Arsenic substituting for gallium in IGZO (ZnInGaO₄) in R3m (chemically ordered cell with 1 × 10²⁰ neutral defects per cm³, at 300 K within the relaxation time approximation) was studied in r2SCAN + T-matrix and Boltzmann transport (remark: this method missed its lab check; the real, disordered material conducts heat much less well; rough, as an atom is too loosely held to be harmonic), where its phonon frequency at 50% thermal conductivity accumulation equals 1.3 THz and its phonon MFP at 50% thermal conductivity accumulation equals 250 nm.
Within HSE06 + one-dimensional multiphonon theory, the tin–magnesium complex (Sn_Si–Mg_Si) in α-quartz silicon(IV) oxide (net magnetization 0 μB (q = 0), 1 μB (q = -1)) (remark: it has rearranged away from the named sites; a lower electronic state was found; the carrier moves to other atoms on the way, and a lower barrier may exist; one vibration describes it poorly; such values missed their lab check badly, and real capture can be far faster) is found to have a σn(T = 300 K) for direct multiphonon capture of an electron at a defect of charge 0 of 8.2e-17 cm², a σn(T = 150 K) for direct multiphonon capture of an electron at a defect of charge 0 of 5.5e-17 cm², a σn(T = 450 K) for direct multiphonon capture of an electron at a defect of charge 0 of 1.3e-16 cm², a direct multiphonon electron capture coefficient at 300 K for the defect in charge state 0 of 1.4e-09 cm³/s and an apparent activation energy for thermally activated electron capture, from σn(T) near 300 K, capture at charge 0 of 0.02 eV.